Simulation summary

Hf6NO (P-31c) was studied in PBEsol, where its DOS near EF (about ±0.4 eV) equals 0.547 states/eV per atom.
ScAu4 (I4/m, tetragonal) was studied in PBEsol, where its DOS near EF (about ±0.4 eV) equals 0.262 states/eV per atom, its shear modulus (VRH average) equals 51.50 GPa, its Young's modulus (Voigt–Reuss–Hill average) equals 139.2 GPa, its elastic constant C11 equals 204.4 GPa, its elastic constant C12 equals 128.4 GPa and its elastic constant C13 equals 135.5 GPa.
TaVPt14 (P4/mmm) was studied in optPBE-vdW, where its DOS near EF (about ±0.4 eV) equals 0.997 states/eV per atom.
VNiP (P-62m, hexagonal) was studied in HSE06, where its DOS near EF (about ±0.4 eV) equals 0.407 states/eV per atom.